compound, case, functional, remark, result
a-Al2O3 slab with 7.2 surface OH per nm², "reaction [C5H7O2]* + MoO2Cl2 → Cl* + [C5H7O2]MoO2Cl* at a full inhibitor layer of acetylacetone (enol) (bound by Hacac + OH* → C5H7O2* + H2O; 3.6 per nm²), 1.11 nm² surface unit cell", optB88-vdW//r2SCAN+rVV10, "not checked against measurements; a product has no bond to the surface, and might desorb; one patch of a glass that a learned potential made; the slab has a lower form", reaction energy (from the separated reactants to the adsorbed products) -1.24 eV
elementary step CH2* + * → CH* + H* on θ-CuAl2(001) with Al termination, -, rev-vdW-DF2, not checked against measurements, reaction energy (each species adsorbed separately) 0.39 eV
the reaction CH3NH* → CH3* + NH* on Mo(321), -, rev-vdW-DF2, not checked against measurements, reaction energy (each species adsorbed separately) -0.91 eV
Al(CH3)ClF* dissociation to Al(CH3)Cl* + F* on the RhAl(110) surface exposing both Al and Rh, -, r2SCAN+rVV10//rev-vdW-DF2, this method puts whole depositions too far uphill, reaction energy (each species adsorbed separately) 0.79 eV
"Si(001)-(2×1), bare except at the reaction site", "reaction C3H7* → H* + C3H6(g) (β-hydride elimination; the group's β H atom goes to the Si atom that bore the alkyl) at the two atoms of one dimer (Si-C3H7 and Si-H), surface cell area 2.36 nm²", RPBE//r2SCAN+rVV10, not checked against measurements, reaction energy (to the separated products) 0.95 eV
surface reaction TaI2(a) → TaI(a) + I(a) on the N termination of ε-TaN(10-11), -, RPBE//rev-vdW-DF2, this method puts whole depositions too far uphill, reaction energy (each species adsorbed separately) -0.47 eV
C2H5* + O* -> CH3CH* + OH* on Ir (211), -, optB88-vdW//rev-vdW-DF2, not checked against measurements, reaction energy (each species adsorbed separately) -0.24 eV
the reaction Si2H6* + I* → SiH3SiH2* + HI* on Cu(111), -, optB88-vdW//rev-vdW-DF2, not checked against measurements; an adsorbate has partly split, reaction energy (each species adsorbed separately) 1.48 eV
amorphous SiC:H with a hydrogen content of 42 at.% (simulation cell Si40C44H60), "reaction Si-CH3 + H2 → Si-H + CH4 of one molecule with one Si-CH3 bond, search over bonds of this kind, lowest result", PBE0-D3(BJ) on r2SCAN+rVV10 geometries, the same calculation in r2SCAN+rVV10 missed its lab check on reaction energies; the glass is a bond-switching model, "reaction energy (from the free gas and the empty glass, with the by-product removed to the gas, negative if favourable) -0.47 eV"
Ta(CH3)3Cl2* + AlI2* -> Ta(CH3)3Cl* + AlClI2* on Al-terminated Al3Ta (110), -, rev-vdW-DF2, "this method puts whole depositions too far uphill; an adsorbed state has a lower form, perhaps behind a barrier", reaction energy (each species adsorbed separately) -2.22 eV
"Si0.5Ge0.5(100)-(2×1), with one H on each dimer atom", "etch step (*Ge)2(*GeH)SiH + F2(g) → (*Ge)(*GeH)SiHF + *GeF (F2 breaking the Si-Ge back bond), at the Si that starts bonded to H at 1.49, Ge at 2.38, Ge at 2.39 and Ge at 2.45 Å, whose 2.39 Å bond breaks, 1.22 nm² cell", RPBE//r2SCAN+rVV10, not checked against measurements; one random arrangement of the alloy, reaction energy (from the separated reactants to the product) -5.55 eV
hydroxylated α-cristobalite SiO2(101) with 4.9 single silanols per nm², "etch step (*CH2)(*O)2SiF + CH3F(g) → (*O)2SiF2 + *CH2(CH3) (CH3F breaking the Si-C back bond; CH2 in place of one of the site's O neighbours), surface unit cell of 1.63 nm²", ωB97M-V//r2SCAN+rVV10 with a CCSD(T) cluster correction, not checked against measurements; the product probably lies well above its usual form, reaction energy (from the separated reactants to the product) -1.10 eV
amorphous Si3N4 with 4.3 NH2 and 4.3 NH per nm², "reaction MoO2Br2 → MoO2Br2* (in which the surface's Si-N bond parts) at a full inhibitor layer of acetylacetone (enol) (bound by Hacac + NH2* → C5H7O2* + NH3; 3.4 per nm²), less one molecule per cell,, 1.16 nm² cell", r2SCAN+rVV10, not checked against measurements; its edge-sharing tetrahedra may be unusually reactive; one patch of a glass that a learned potential made; the slab has a lower form, reaction energy (from the separated reactants to the adsorbed products) -1.10 eV
"H-transfer step from adsorbed CH2CC to the Ru(0001) surface, CH2CC* → CHCC* + H*", -, r2SCAN+rVV10//rev-vdW-DF2, not checked against measurements, reaction energy (each species adsorbed separately) -0.09 eV
decomposition of HCHO* to HCO* and H* on the Sc/Si-terminated (010) surface of ScSi indexed with c < a < b, -, optB88-vdW//rev-vdW-DF2, not checked against measurements; the program warned about an electronic state, reaction energy (each species adsorbed separately) 0.07 eV
dissociation step *Pt(CH3)(CO) → *Pt(CH3) + *CO on the (111) facet of Pt, -, optB88-vdW//rev-vdW-DF2, this method puts whole depositions too far uphill, reaction energy (each species adsorbed separately) 0.04 eV